DFT results

anatase TiO2 (I41/amd), interstitial Au by r2SCAN meta-GGA → Q_Bader(Au), q = +3 1.09 e, Q_Bader(Au), q = +1 0.40 e
silicon (Si), substitutional Mn dopant, charge -1, spin 2, about Cs symmetry, nucleus: Mn with 4 Si at 2.43 to 2.47 Å, part of the defect and with the most spin by HSE06 hybrid DFT (remark: transition-metal guests' couplings missed their lab check; may be spin-contaminated; the orbital term is left out, and may be large) → ⁵⁵Mn principal hyperfine coupling constant of smallest magnitude -32.5 MHz, intermediate-magnitude principal value of the ⁵⁵Mn hyperfine tensor -38.6 MHz, ⁵⁵Mn principal hyperfine coupling constant (largest in magnitude) -69.3 MHz, contact hyperfine coupling of manganese-55 arising from core spin polarization -257 MHz
amorphous InZnO_x (In/Zn = 1/1), O atom (bonded to 4 In; 2.88 Å from the defect) at an O vacancy holding one H (charge +1; as H on metal; the missing O was bonded to 4 In; nearest metals In at 2.1 Å, In at 2.1 Å, In at 2.4 Å, In at 2.5 Å and In at 3.6 Å) by r2SCAN meta-GGA (remark: such values missed their lab check; a learned potential made the glass) → ¹⁷O quadrupolar coupling constant C_Q 1.47 MHz, η (EFG) 0.20
P substituting for W at the coincidence interface of tetragonal WSi2(110) with Si-terminated 3C-SiC(111), substitutional at the most loosely packed W site, 0.71 nm² per solute, 4:9 supercell matching, rotation 0.2°, in-plane strain in SiC of -1.7% and -2.5% by r2SCAN meta-GGA (remark: not checked against measurements; an idealized interface, with no sites tried inside the SiC) → segregation energy relative to a substitutional site in bulk WSi2 (negative = favorable segregation) -3.38 eV
monoclinic hafnium oxide, Na substituting for Hf, lowest formation energy configuration for each q by DD-r2SCAN (remark: not checked against measurements) → relaxation volume in charge state -3 with the Fermi level at the valence band maximum 10.4 Å3, charge-state -3 relaxation volume, Fermi level pinned to the conduction band edge 6.6 Å3, ∂E^f/∂ε_biax, (001) plane, tensile ε > 0, q = -3, E_F = VBM -231 meV/%, strain derivative of the defect formation energy under uniaxial tension along [100], charge state -3, Fermi level at the VBM -177 meV/%
amorphous InZnO_x (In/Zn = 1/2), O atom (bonded to 1 In and 3 Zn at 1.91 to 2.09 Å), pristine structure from quench run 2 by HSE06 on r2SCAN geometries (remark: such values missed their lab check; a learned potential made the glass) → ¹⁷O quadrupolar coupling constant C_Q 2.45 MHz
reaction of adsorbed NH3 with adsorbed F to form adsorbed NH2 and adsorbed HF on the Si-terminated (111) surface of TiSi2 in the C54 structure by r2SCAN+rVV10//rev-vdW-DF2 (remark: the same calculation in rev-vdW-DF2 missed its lab check) → E_a relative to separately adsorbed reactants 1.10 eV
gas-phase reaction GeH2(NCMe) → GeH2 + MeCN, NCMe: acetonitrile by PBE0-D3(BJ) → d(Ge-N) to the leaving ligand in the reactant 2.085 Å, cumulative Wiberg-Mayer bond order of the leaving ligand to the remaining fragment 0.56, compliance-based force constant of the bond that breaks 79 N/m, QTAIM charge of the leaving ligand in the reactant 0.01 e, D_e (frozen fragment geometries) 84 kJ/mol
gaseous Co(allyl)(CO)2, name: (allyl)dicarbonylcobalt by binary-encounter-Bethe (BEB) theory on Hartree-Fock orbitals with an ωB97M-V threshold (remark: not checked against measurements; its ionization threshold is unsure; Hartree-Fock's electronic state may differ from DFT's) → ionization rate constant K_iz for Maxwellian electrons at T_e = 2 eV 9.2e-16 m³/s, ionization rate constant K_iz for Maxwellian electrons at T_e = 3 eV 4.5e-15 m³/s, ionization rate constant K_iz for Maxwellian electrons at T_e = 5 eV 2.2e-14 m³/s, ionization rate constant K_iz for Maxwellian electrons at T_e = 10 eV 1e-13 m³/s
pentaniobium trisilicide (Nb5Si3) (I4/mcm) by rev-vdW-DF2 (remark: not checked against measurements) → formation free energy at 200 °C including harmonic vibrational contributions -0.625 eV per atom, formation free energy at 300 °C including harmonic vibrational contributions -0.619 eV per atom, formation free energy at 400 °C including harmonic vibrational contributions -0.613 eV per atom
wurtzite GaN doped with 2.08% B on the cation sites, relaxed lattice parameters and positions (zero stress), one Ga47BN48 SQS, no configurational averaging by DFT (PBEsol) (remark: not checked against measurements) → electromechanical coupling coefficient k_t² 1.4 %
clean TiN(100) surface, O atom (bonded to H and C; donating an H bond to N) of intact adsorbed HCOOH, surface concentration Γ = 0.86 nm⁻² by PBEsol ΔSCF on r2SCAN+rVV10 geometries (remark: its lab check passed, but had no case like this; at best metastable, as a reacted form is lower) → O 1s core-level binding energy relative to E_F (calibrated against one experimental peak) 533.32 eV
CHF3 on suspended monolayer hexagonal BN, adsorbed as the whole molecule, 0.74 per square nanometre by rev-vdW-DF2//r2SCAN+rVV10 (remark: not checked against measurements) → adsorbate binding energy E_b (more negative = stronger binding) -0.17 eV
gas-phase reaction InBr3 → InBr2 + Br by ωB97M(2)//PBE0-D3(BJ) (remark: not checked against measurements) → bond dissociation enthalpy at 298 K 310.7 kJ/mol
first intermediate in the aqueous cleavage of the Si-O bond of Si(OSiH3)F2-OSiH3 (a cluster model of SiO2) by F⁻ with NH4⁺, 3 further explicit waters, etchant at 1 mol/L, its parts already together, associative path; at this point: adduct by B3LYP-D4/C-PCM → length of the Si–O bond to the leaving group 1.670 Å
3C-SiC (F-43m), Fe on Si's site, in its lowest form at each charge by HSE06 hybrid DFT (remark: not checked against measurements) → ΔE_form at ε_vol = -1.5% (hydrostatic), q = -1, E_F at VBM 102 meV, ΔE_form at ε_vol = +1.5% (hydrostatic), q = -1, E_F at VBM -102 meV, ΔE_f at -2% biaxial strain in the (001) plane, lowest-energy defect orientation, q = -1, E_F = E_VBM 77 meV, ΔE_f at +2% biaxial strain in the (001) plane, lowest-energy defect orientation, q = -1, E_F = E_VBM -346 meV, formation energy at -1% strain under [110] uniaxial stress relative to the unstrained crystal, charge state -1, energetically most favourable orientation, Fermi level at the valence band maximum -25 meV, formation energy at +1% strain under [110] uniaxial stress relative to the unstrained crystal, charge state -1, energetically most favourable orientation, Fermi level at the valence band maximum -91 meV